Calculated properties

ordered Hf0.5Ti0.5SnS2Se2 in P1, No. 1 by HSE06+D3(BJ) → E_mix (ref. TiSnS2Se2 and HfSnS2Se2, both Cm) 2.644 meV atom⁻¹